Relaxed structures from a DFT study of S on Zn's site at the Zn core of the 30° Shockley partial in ZnS (F-43m)

They can include metastable forms and reference structures, such as a clean host or a free molecule. Learned potentials proposed many of the starting structures, and made any amorphous part.

The defect in the perfect supercell (S289Zn287, charge -2), relaxed in r2SCAN:
576
Lattice="19.8046 -18.672 0 19.8046 18.672 0 0 0 15.2456" pbc="T T T"
S 19.807 -16.343 0.005
Zn 22.006 -15.562 0.004
S 15.405 -13.233 0.004
S 22.009 -13.228 0.004
Zn 17.605 -12.458 0.004
Zn 24.214 -12.441 0.001
S 11.003 -10.112 0.006
S 17.603 -10.121 0.004
S 24.206 -10.112 0.002
Zn 13.204 -9.341 0.004
Zn 19.807 -9.343 0.002
S 13.202 -7.005 0.004
S 19.794 -7.009 0
Zn 8.808 -6.219 0.007
Zn 15.402 -6.229 0.002
S 8.805 -3.885 0.006
S 15.401 -3.896 0.003
Zn 4.402 -3.105 0.007
Zn 11.004 -3.108 0.004
Zn 17.604 -3.12 0
S 4.406 -0.771 0.006
S 11.003 -0.778 0.005
S 17.604 -0.79 0.005
S 30.79 -0.759 -0.001
S 37.409 -0.788 0.004
Zn 6.604 0.01 0.005
Zn 13.204 0.001 0.004
Zn 19.803 -0.002 0.001
S 6.607 2.34 0.004
S 13.204 2.327 0.006
S 19.804 2.329 0.008
S 26.399 2.344 0
S 33.005 2.333 0.004
Zn 8.809 3.13 0.004
Zn 15.414 3.084 0.019
Zn 22.002 3.115 0.003
Zn 35.205 3.098 0.002
S 15.429 5.397 0.041
S 22.007 5.448 0.011
S 8.813 5.454 0.003
S 28.603 5.458 0.004
Zn 17.611 6.217 0.026
Zn 24.203 6.23 0.006
Zn 30.807 6.222 0.004
Zn 11.018 6.264 -0.001
S 17.636 8.538 0.046
S 24.212 8.564 0.012
Zn 19.815 9.335 0.027
Zn 26.407 9.344 0.007
Zn 13.248 9.376 0.038
S 13.249 11.639 0.027
S 19.861 11.666 0.043
S 26.417 11.678 0.009
Zn 15.383 12.395 0.04
Zn 22.037 12.453 0.022
S 22.015 14.788 0.008
Zn 17.574 15.534 0.001
Zn 19.795 18.662 0.005
Zn 31.922 -6.233 1.805
Zn 18.7 -15.572 1.909
S 18.706 -13.233 1.91
S 25.314 -13.22 1.908
Zn 14.304 -12.457 1.91
Zn 20.908 -12.453 1.909
S 14.303 -10.119 1.91
S 20.903 -10.119 1.908
S 27.516 -10.101 1.902
Zn 9.905 -9.334 1.911
Zn 16.504 -9.345 1.909
Zn 23.109 -9.335 1.904
Zn 29.735 -9.305 1.88
S 9.908 -6.999 1.912
S 16.497 -7.01 1.908
S 23.084 -7.002 1.902
S 29.692 -6.982 1.87
Zn 12.106 -6.224 1.91
Zn 18.698 -6.232 1.904
Zn 25.292 -6.219 1.884
S 5.508 -3.882 1.914
S 12.103 -3.891 1.911
S 18.698 -3.899 1.906
S 25.287 -3.881 1.897
S 31.885 -3.881 1.871
Zn 7.704 -3.104 1.912
Zn 14.304 -3.114 1.909
Zn 20.899 -3.114 1.9
Zn 27.502 -3.109 1.869
Zn 34.09 -3.148 1.881
S 1.103 -0.778 1.912
S 7.705 -0.772 1.911
S 14.303 -0.784 1.911
S 20.899 -0.781 1.906
S 27.49 -0.764 1.898
S 34.1 -0.79 1.903
Zn 3.299 0.002 1.911
Zn 9.905 0.01 1.911
Zn 16.508 -0.014 1.914
Zn 23.1 0.003 1.899
Zn 29.696 0.011 1.885
Zn 36.295 -0.021 1.905
S 3.306 2.336 1.911
S 9.906 2.338 1.911
S 16.513 2.311 1.926
S 23.101 2.338 1.908
S 36.307 2.324 1.909
S 29.696 2.354 1.905
Zn 5.506 3.122 1.909
Zn 12.108 3.126 1.911
Zn 18.708 3.107 1.918
Zn 25.301 3.119 1.903
Zn 31.904 3.105 1.906
S 12.108 5.448 1.911
S 18.717 5.433 1.932
S 31.906 5.447 1.911
S 25.305 5.455 1.911
Zn 7.716 6.246 1.903
Zn 14.319 6.214 1.93
Zn 20.908 6.225 1.922
Zn 27.503 6.234 1.908
S 20.923 8.555 1.933
S 27.509 8.569 1.913
Zn 16.509 9.335 1.938
Zn 23.112 9.34 1.922
S 23.132 11.674 1.929
Zn 18.721 12.441 1.931
Zn 25.32 12.456 1.919
S 18.707 14.78 1.912
Zn 20.897 15.556 1.913
S 14.33 8.522 1.952
S 16.549 11.66 1.954
S 13.204 11.671 3.74
S 19.806 -16.343 3.816
Zn 22.005 -15.562 3.816
S 15.403 -13.234 3.816
S 22.009 -13.228 3.815
Zn 17.604 -12.459 3.815
Zn 24.214 -12.442 3.813
S 11.004 -10.111 3.817
S 17.602 -10.123 3.815
S 24.207 -10.111 3.811
Zn 13.205 -9.34 3.816
Zn 19.805 -9.345 3.813
Zn 26.418 -9.325 3.803
S 13.203 -7.005 3.816
S 19.788 -7.011 3.81
S 26.379 -6.993 3.792
Zn 8.811 -6.217 3.819
Zn 15.403 -6.229 3.814
Zn 21.987 -6.225 3.801
Zn 28.589 -6.214 3.75
S 8.806 -3.884 3.818
S 15.401 -3.896 3.815
S 21.989 -3.891 3.806
S 28.583 -3.873 3.786
S 35.197 -3.898 3.813
Zn 4.398 -3.107 3.819
Zn 11.006 -3.105 3.817
Zn 17.604 -3.123 3.814
Zn 24.192 -3.106 3.794
Zn 30.793 -3.098 3.751
S 4.404 -0.773 3.818
S 11.005 -0.774 3.817
S 17.607 -0.793 3.818
S 24.191 -0.77 3.806
S 30.789 -0.755 3.794
S 37.404 -0.786 3.816
Zn 6.602 0.01 3.817
Zn 13.206 0.007 3.817
Zn 19.805 -0.004 3.815
Zn 26.394 0.011 3.795
Zn 33.001 -0.017 3.805
S 6.607 2.341 3.816
S 13.205 2.334 3.819
S 19.808 2.326 3.823
S 26.397 2.349 3.809
S 33.004 2.33 3.813
Zn 8.809 3.13 3.815
Zn 15.41 3.107 3.827
Zn 22.005 3.113 3.817
Zn 28.596 3.129 3.804
Zn 35.205 3.097 3.814
S 15.416 5.428 3.839
S 22.012 5.445 3.826
S 8.809 5.457 3.814
S 28.602 5.465 3.814
Zn 11.015 6.249 3.815
Zn 17.608 6.224 3.834
Zn 24.206 6.229 3.82
Zn 30.808 6.224 3.816
S 17.62 8.549 3.847
S 11.007 8.574 3.811
S 24.216 8.562 3.826
Zn 13.221 9.346 3.831
Zn 19.807 9.336 3.835
Zn 26.41 9.343 3.821
S 19.828 11.668 3.841
S 26.421 11.677 3.823
Zn 15.402 12.43 3.833
Zn 22.013 12.45 3.829
S 22.009 14.785 3.821
Zn 17.587 15.541 3.816
Zn 19.795 18.662 3.817
Zn 31.86 -6.19 5.556
Zn 18.701 -15.572 5.722
S 18.705 -13.234 5.721
S 25.313 -13.22 5.721
Zn 14.304 -12.457 5.722
Zn 20.908 -12.454 5.721
S 14.303 -10.119 5.722
S 20.903 -10.121 5.719
S 27.51 -10.101 5.717
Zn 9.906 -9.333 5.724
Zn 16.505 -9.345 5.721
Zn 23.109 -9.338 5.717
Zn 29.723 -9.31 5.718
S 9.909 -6.998 5.724
S 16.498 -7.01 5.72
S 23.073 -7.005 5.705
S 29.66 -6.978 5.672
Zn 12.107 -6.223 5.722
Zn 18.699 -6.233 5.718
Zn 25.271 -6.216 5.683
S 5.507 -3.883 5.724
S 12.104 -3.889 5.722
S 18.699 -3.9 5.719
S 25.279 -3.88 5.699
S 31.87 -3.853 5.673
Zn 7.704 -3.103 5.723
Zn 14.305 -3.112 5.721
Zn 20.901 -3.115 5.715
Zn 27.483 -3.096 5.679
Zn 34.09 -3.135 5.719
S 1.099 -0.78 5.724
S 7.705 -0.771 5.722
S 14.304 -0.781 5.722
S 20.901 -0.782 5.72
S 27.487 -0.757 5.7
S 34.098 -0.785 5.719
Zn 3.296 0 5.723
Zn 9.905 0.013 5.722
Zn 16.508 -0.009 5.722
Zn 23.101 0.002 5.716
Zn 29.686 0.03 5.685
Zn 36.297 -0.02 5.723
S 3.304 2.335 5.722
S 9.906 2.343 5.722
S 16.512 2.317 5.727
S 23.103 2.336 5.723
S 36.306 2.324 5.722
S 29.694 2.365 5.708
Zn 5.505 3.121 5.722
Zn 12.109 3.132 5.725
Zn 18.707 3.111 5.728
Zn 25.302 3.118 5.719
Zn 31.906 3.106 5.719
S 18.714 5.439 5.737
S 31.907 5.448 5.721
S 12.107 5.457 5.727
S 25.307 5.454 5.726
Zn 7.714 6.242 5.721
Zn 14.313 6.242 5.736
Zn 20.907 6.226 5.731
Zn 27.504 6.233 5.723
S 20.917 8.556 5.738
S 27.511 8.568 5.726
Zn 16.501 9.341 5.746
Zn 23.108 9.339 5.731
S 23.126 11.673 5.73
Zn 18.693 12.437 5.738
Zn 25.316 12.456 5.726
S 18.698 14.777 5.728
Zn 20.891 15.553 5.727
S 14.305 8.561 5.754
S 16.504 11.67 5.755
S 13.16 11.702 7.399
S 19.804 -16.345 7.628
Zn 22.004 -15.564 7.628
S 15.404 -13.233 7.628
S 22.008 -13.23 7.627
Zn 17.605 -12.459 7.628
Zn 24.212 -12.445 7.628
S 11.004 -10.112 7.629
S 17.603 -10.122 7.626
S 24.203 -10.114 7.624
Zn 13.205 -9.34 7.628
Zn 19.806 -9.344 7.625
Zn 26.415 -9.33 7.629
S 13.204 -7.005 7.628
S 19.793 -7.011 7.623
S 26.335 -6.998 7.59
Zn 8.809 -6.218 7.629
Zn 15.404 -6.229 7.627
Zn 21.995 -6.227 7.619
Zn 28.52 -6.199 7.554
S 8.806 -3.884 7.628
S 15.402 -3.896 7.626
S 21.994 -3.892 7.62
S 28.564 -3.86 7.585
S 35.187 -3.904 7.633
Zn 4.398 -3.107 7.63
Zn 11.005 -3.105 7.627
Zn 17.605 -3.12 7.625
Zn 24.2 -3.111 7.615
Zn 30.755 -3.039 7.554
S 4.404 -0.773 7.628
S 11.004 -0.775 7.627
S 17.606 -0.79 7.627
S 24.197 -0.773 7.619
S 37.401 -0.79 7.63
S 30.779 -0.713 7.591
Zn 6.603 0.011 7.628
Zn 13.205 0.007 7.627
Zn 19.805 -0.002 7.627
Zn 26.401 0.005 7.616
Zn 33.004 -0.012 7.631
S 6.607 2.342 7.627
S 13.205 2.334 7.629
S 19.807 2.328 7.632
S 26.4 2.344 7.623
S 33.005 2.335 7.626
Zn 8.809 3.133 7.629
Zn 15.41 3.106 7.628
Zn 22.005 3.114 7.63
Zn 28.601 3.122 7.622
Zn 35.206 3.099 7.629
S 15.417 5.425 7.629
S 22.009 5.446 7.636
S 8.811 5.461 7.629
S 28.604 5.46 7.627
Zn 17.604 6.233 7.639
Zn 24.205 6.229 7.632
Zn 30.808 6.223 7.628
Zn 11.018 6.258 7.639
S 11.01 8.585 7.631
S 24.213 8.562 7.636
Zn 19.799 9.337 7.641
Zn 26.408 9.343 7.632
S 19.83 11.669 7.631
S 26.418 11.677 7.631
Zn 22.014 12.45 7.631
S 22.009 14.786 7.631
Zn 17.579 15.535 7.641
Zn 19.792 18.659 7.63
S 17.61 8.556 7.65
Zn 13.221 9.382 7.694
Zn 15.367 12.417 7.695
Zn 31.619 -6.02 9.19
Zn 18.699 -15.574 9.535
S 18.705 -13.235 9.533
S 25.316 -13.219 9.533
Zn 14.304 -12.456 9.534
Zn 20.907 -12.455 9.533
S 14.304 -10.119 9.533
S 20.903 -10.121 9.531
S 27.518 -10.095 9.533
Zn 9.904 -9.334 9.535
Zn 16.505 -9.344 9.533
Zn 23.109 -9.337 9.532
Zn 29.743 -9.283 9.544
S 9.907 -6.999 9.535
S 16.5 -7.009 9.532
S 23.082 -7.004 9.523
S 29.549 -6.961 9.47
Zn 12.106 -6.223 9.533
Zn 18.702 -6.232 9.53
Zn 25.291 -6.221 9.525
S 5.507 -3.883 9.534
S 12.104 -3.89 9.533
S 18.701 -3.899 9.53
S 25.29 -3.884 9.516
S 31.817 -3.754 9.471
Zn 34.071 -3.163 9.546
Zn 7.704 -3.103 9.534
Zn 14.304 -3.113 9.531
Zn 20.904 -3.116 9.528
Zn 27.504 -3.11 9.525
S 1.101 -0.779 9.534
S 7.705 -0.771 9.533
S 14.303 -0.783 9.532
S 20.902 -0.782 9.531
S 27.493 -0.765 9.517
S 34.095 -0.795 9.535
Zn 3.297 0.002 9.534
Zn 9.905 0.012 9.533
Zn 16.507 -0.008 9.531
Zn 23.105 0 9.529
Zn 29.697 0.013 9.526
Zn 36.289 -0.025 9.54
S 3.306 2.336 9.533
S 9.906 2.34 9.533
S 16.51 2.317 9.533
S 23.104 2.336 9.534
S 36.306 2.321 9.534
S 29.697 2.356 9.526
Zn 5.507 3.123 9.534
Zn 12.107 3.131 9.536
Zn 18.704 3.114 9.537
Zn 25.304 3.116 9.532
Zn 31.906 3.106 9.534
S 18.709 5.441 9.543
S 31.907 5.448 9.533
S 12.113 5.452 9.538
S 25.306 5.452 9.537
Zn 14.33 6.223 9.54
Zn 20.901 6.229 9.54
Zn 27.504 6.231 9.535
Zn 7.717 6.252 9.538
S 20.913 8.559 9.544
S 27.509 8.566 9.537
Zn 23.104 9.341 9.54
S 23.124 11.675 9.536
Zn 18.715 12.427 9.541
Zn 25.314 12.456 9.535
S 18.705 14.774 9.54
Zn 20.892 15.555 9.539
S 14.316 8.514 9.583
Zn 16.483 9.353 9.56
S 16.551 11.676 9.585
S 13.367 11.556 10.308
S 19.805 -16.347 11.439
Zn 22.003 -15.564 11.439
S 15.405 -13.232 11.439
S 22.008 -13.23 11.438
Zn 17.605 -12.458 11.439
Zn 24.213 -12.442 11.439
S 11.004 -10.112 11.44
S 17.603 -10.121 11.438
S 24.205 -10.113 11.435
Zn 13.205 -9.341 11.439
Zn 19.807 -9.343 11.437
Zn 26.419 -9.319 11.446
S 13.203 -7.005 11.439
S 19.796 -7.009 11.435
S 26.369 -6.993 11.421
Zn 8.807 -6.219 11.44
Zn 15.404 -6.229 11.437
Zn 22 -6.227 11.433
S 8.805 -3.886 11.439
S 15.402 -3.896 11.437
S 21.998 -3.892 11.432
S 28.583 -3.873 11.418
Zn 4.402 -3.105 11.44
Zn 11.004 -3.108 11.438
Zn 17.605 -3.12 11.435
Zn 24.207 -3.115 11.43
S 4.407 -0.771 11.439
S 11.003 -0.777 11.438
S 17.605 -0.789 11.437
S 24.2 -0.776 11.432
S 37.403 -0.799 11.44
S 30.786 -0.746 11.422
Zn 6.605 0.012 11.439
Zn 13.204 0.003 11.438
Zn 19.804 -0.001 11.436
Zn 26.408 0 11.431
Zn 32.996 -0.019 11.448
S 6.61 2.343 11.438
S 13.205 2.328 11.439
S 19.804 2.33 11.442
S 26.401 2.341 11.435
S 33.005 2.333 11.437
Zn 8.812 3.138 11.439
Zn 15.411 3.096 11.442
Zn 22.002 3.115 11.439
Zn 28.603 3.118 11.436
Zn 35.205 3.098 11.44
S 15.42 5.41 11.448
S 22.006 5.448 11.446
S 8.821 5.463 11.439
S 28.604 5.457 11.439
Zn 24.202 6.23 11.442
Zn 30.807 6.222 11.44
Zn 11.027 6.282 11.443
S 24.21 8.564 11.445
Zn 26.406 9.343 11.442
S 19.846 11.671 11.45
S 26.416 11.677 11.441
Zn 22.024 12.452 11.444
S 22.015 14.788 11.441
Zn 17.56 15.52 11.445
Zn 19.789 18.656 11.44
Zn 28.606 -6.226 11.511
S 35.175 -3.915 11.453
Zn 30.809 -3.111 11.512
Zn 17.602 6.229 11.451
S 11.017 8.6 11.452
S 17.618 8.55 11.458
Zn 19.801 9.34 11.453
Zn 13.221 9.399 11.602
Zn 15.352 12.413 11.604
S 13.254 11.637 12.438
Zn 18.702 -15.57 13.344
S 18.707 -13.232 13.344
S 25.312 -13.224 13.343
Zn 14.304 -12.457 13.344
Zn 20.909 -12.453 13.343
S 14.304 -10.119 13.345
S 20.904 -10.119 13.342
S 27.511 -10.11 13.342
Zn 9.903 -9.335 13.346
Zn 16.505 -9.344 13.344
Zn 23.111 -9.336 13.341
Zn 29.712 -9.211 13.348
S 9.906 -7 13.346
S 16.499 -7.009 13.342
S 23.088 -7.003 13.338
S 29.74 -6.953 13.32
Zn 12.105 -6.224 13.344
Zn 18.702 -6.231 13.34
Zn 25.304 -6.228 13.335
S 5.508 -3.882 13.346
S 12.103 -3.891 13.344
S 18.7 -3.898 13.341
S 25.294 -3.887 13.333
S 31.874 -3.935 13.322
Zn 33.994 -3.158 13.349
Zn 7.704 -3.104 13.345
Zn 14.304 -3.114 13.343
Zn 20.903 -3.115 13.337
Zn 27.515 -3.118 13.332
S 1.104 -0.776 13.345
S 7.705 -0.772 13.345
S 14.303 -0.785 13.344
S 20.901 -0.781 13.341
S 27.498 -0.768 13.334
S 34.107 -0.782 13.344
Zn 3.299 0.002 13.345
Zn 9.904 0.01 13.344
Zn 16.507 -0.011 13.344
Zn 23.104 0.001 13.336
Zn 29.708 0.003 13.337
Zn 36.293 -0.02 13.344
S 3.305 2.336 13.344
S 9.904 2.337 13.344
S 23.102 2.337 13.343
S 36.311 2.327 13.344
S 29.699 2.351 13.341
Zn 5.506 3.121 13.344
Zn 12.105 3.124 13.344
Zn 18.703 3.112 13.348
Zn 25.303 3.116 13.34
Zn 31.906 3.104 13.343
S 12.112 5.442 13.345
S 31.907 5.447 13.345
S 25.304 5.453 13.346
Zn 7.715 6.247 13.343
Zn 27.503 6.231 13.344
S 27.508 8.566 13.347
Zn 25.317 12.456 13.348
S 18.714 14.778 13.347
Zn 20.898 15.559 13.346
S 16.51 2.313 13.35
S 18.709 5.439 13.357
Zn 14.336 6.172 13.376
Zn 20.901 6.229 13.352
S 14.372 8.457 13.428
S 20.915 8.559 13.358
Zn 16.521 9.326 13.384
Zn 23.106 9.342 13.352
S 16.625 11.642 13.43
S 23.128 11.676 13.353
Zn 18.767 12.439 13.377
Zn 28.629 -6.238 15.147
Zn 30.829 -3.127 15.148
Zn 26.419 -9.318 15.235
S 26.383 -6.992 15.243
Zn 21.998 -6.226 15.24
S 21.995 -3.891 15.242
S 28.593 -3.88 15.235
S 35.203 -3.912 15.237
Zn 24.203 -3.112 15.233
S 24.197 -0.773 15.241
Zn 26.404 0.003 15.234
Zn 32.995 -0.019 15.237
Zn 28.602 3.12 15.243
S 11.024 8.573 15.235
